Calculated properties

- B8P6SbAs (Amm2), -3.6% uniaxial strain along [001], other dimensions held: TM hole eff. mass (directional harmonic avg.) 0.393 m_0
- indium gallium aluminum antimonide (InGa4AlSb6) (Pmm2): MS0 (remark: doubtful: the gap is so narrow that the bands may be inverted) hole eff. mass (directional harmonic avg.) 0.057 m_0
- ordered AlSe0.5S0.5 (R3m): LDA hole eff. mass (directional harmonic avg.) 0.460 m_0
- strontium niobium selenide (SrNb2Se6) (P-31m): rSCAN hole eff. mass (directional harmonic avg.) 0.466 m_0
- Zn5HgSe3Te3 (P3m1): PBEsol (remark: doubtful: the gap is so narrow that the bands may be inverted) hole eff. mass (directional harmonic avg.) 0.124 m_0
- montroydite (HgO) (Pnma), -1.6% biaxial strain in the (010) plane: LMBJ (remark: doubtful) hole eff. mass (directional harmonic avg.) 1.568 m_0
- cesium strontium antimonide (CsSrSb) (P63/mmc): r2SCAN hole eff. mass (directional harmonic avg.) 0.187 m_0, Hill shear modulus 17.30 GPa, Hill-averaged Young's modulus 42.02 GPa, elastic constant C11 49.23 GPa, elastic constant C12 17.51 GPa
- K4NaLiB2P4 (Cm), at 2 GPa: PBEsol hole eff. mass (directional harmonic avg.) 1.008 m_0, median of the energy distribution of optical transitions 4.034 eV
- C3H5N9 (P-1): r2SCAN hole eff. mass (directional harmonic avg.) 5.526 m_0
- Cu2Al2SeTe3 (C2): SG4 hole eff. mass (directional harmonic avg.) 0.245 m_0
- S (P21/c): rev-vdW-DF2 (remark: doubtful) hole eff. mass (directional harmonic avg.) 1.547 m_0
- Cd3S2Te (Cm), +4.5% biaxial strain in the (001) plane, other dimensions held: r2SCAN hole eff. mass (directional harmonic avg.) 0.313 m_0, strain energy Es 36.73 meV/atom, half-trace of the in-plane stress tensor (compression negative) 4.394 GPa
- As4Se2S3 (C2/c), -2.4% uniaxial strain along [100]: r2SCAN+D3(BJ) (remark: doubtful) hole eff. mass (directional harmonic avg.) 0.418 m_0
- ordered W0.5Mo0.5STe (R3m): r2SCAN+D3(BJ) (remark: doubtful: the gap is so narrow that the bands may be inverted) hole eff. mass (directional harmonic avg.) 0.686 m_0
- zinc manganese titanium oxide (ZnMn2TiO6) (R3), +0.75% biaxial strain in the (0001) plane: r2SCAN+rVV10 (remark: doubtful) hole eff. mass (directional harmonic avg.) 2.885 m_0
- Ba2GeO4 (P21/c): PBEsol (remark: doubtful) hole eff. mass (directional harmonic avg.) 2.317 m_0
- ordered Ag2GeS2Te0.5Se0.5 (Cm), +2% biaxial strain in the (001) plane, other dimensions held: AM05 hole eff. mass (directional harmonic avg.) 0.188 m_0
- palmierite-type Sr3V2O8, +1.5% biaxial strain in the (0001) plane: r2SCAN (remark: doubtful) hole eff. mass (directional harmonic avg.) 2.221 m_0
- Ba4YAsO8 (Cmmm): r2SCAN hole eff. mass (directional harmonic avg.) 2.543 m_0
- Ga4BP5 (R3m): PBEsol+D3 hole eff. mass (directional harmonic avg.) 0.224 m_0
- zirconium oxide (ZrO2) (P42/nmc): MS1 (remark: doubtful) hole eff. mass (directional harmonic avg.) 1.515 m_0
- beryllium cadmium mercury sulfide (Be3CdHg3S7) (R3m), +0.5% uniaxial strain along [0001]: r2SCAN hole eff. mass (directional harmonic avg.) 0.360 m_0, strain energy Es 0.198 meV/atom, uniaxial stress (+ tensile, − compressive) 0.644 GPa
- ZnAl2O4 spinel, +1% uniaxial strain along [110], other dimensions held: PBEsol (remark: doubtful) hole eff. mass (directional harmonic avg.) 0.943 m_0
- AsSe (P21/c): r2SCAN+D3(BJ) hole eff. mass (directional harmonic avg.) 0.808 m_0